Computed values

Formula & Space group & System & Method & Result \\
\hline
Ta$_2$WMoC$_4$ & P3m1, trigonal & v$_{C}^{0}$ defect (next to 3 Mo and 3 Ta), 32-atom supercell, referenced to the pure elements & PET-MAD-S 1.6 (machine-learned potential) & E$_f$ 1.65 eV \\
RbKLi$_2$Se$_2$ & P4mm, tetragonal & - & HSE12 & computed widest gap in the density of states around E$_F$ 3.651 eV; computed energy of the lowest unoccupied state relative to the highest occupied state 3.651 eV \\
CrMo$_2$C$_2$ & C2/m, monoclinic & - & HSE06 & net spin moment 0.43 μ_B/atom \\
platinum(II) sulfide (PtS) & P4$_2$/m, tetragonal & Ca$_{Pt}$ defect (site 1 of 3), substitution level 1/16 & PET-OMat-S (machine-learned potential) & substitutional energy -1.73 eV \\
YMoN$_3$ & Ama2, orthorhombic & (100) slab, slab thickness = 7.4 Å & PBEsol & γ$_{surf}$ 1.26 J/m^2 \\
FeRhNi$_2$ & I4/mmm, tetragonal & (100) slab, slab thickness = 7.1 Å & PBEsol & net spin moment 1.28 μ_B/atom \\
hexagonal ZIS & P6$_3$mc, hexagonal & isolated sheet, 2 layers thick & PET-OMAD-S+D3(BJ) (machine-learned potential) & cleavage energy 0.77 J/m^2 \\
Ti$_2$NbB$_4$ & Immm, orthorhombic & (100) slab, slab thickness = 7.6 Å & HSE12+SOC & N(E) within ~0.2 eV of E$_F$ 0.322 states/eV per atom \\
La$_6$Co$_2$Pd & - & film with its surfaces parallel to the (11-20) planes, ~14 Å thick ({10-10} of the parent hexagonal lattice) & HSE06 & computed band gap 0.00 eV \\
Y$_5$Ir$_3$ & P6$_3$/mcm, hexagonal & - & r2SCAN & N(E) within ~0.4 eV of E$_F$ 0.669 states/eV per atom \\
LaPdBi$_2$ & C2/m, monoclinic & Sn$_{Bi}$ defect (4-fold site), substitution level 1/16 & HSE06 & N(E) within ~0.4 eV of E$_F$ 0.413 states/eV per atom \\
Ni5AlSe2 & I4/mmm & - & LDA & computed band gap 0.00 eV \\
YPo & Fm-3m, cubic & - & HSE06 & N(E) within ~0.2 eV of E$_F$ 0.584 states/eV per atom; ⟨v$_F$⟩ 7.950 10⁵ m/s \\
Cd$_3$HgS$_4$ & P1, triclinic & v$_{S}^{0}$ defect (site 1 of 8), 32-site supercell & r2SCAN & average outward movement of the atoms coordinating the defect site -0.108 Å; largest displacement magnitude among host-lattice atoms 1.411 Å \\
beta-sodium borohydride & P4$_2$/nmc, tetragonal & (110) slab, slab thickness = 9.0 Å & BEEF-vdW & computed minimum direct band gap 5.900 eV \\
Cs$_4$ClI$_3$ & Cmmm, orthorhombic & K$_{Cs}$ defect (next to 1 Cl and 5 I), substitution level 1/16 & r2SCAN & a-axis lattice constant 10.70 Å; cell parameter along the b axis 15.15 Å; unit-cell edge length c 5.329 Å; ⟨d$_{NN}$⟩ (dopant site, 6-fold coordination) 3.603 Å; ΔV/V (per-atom volumes) -1.677 % \\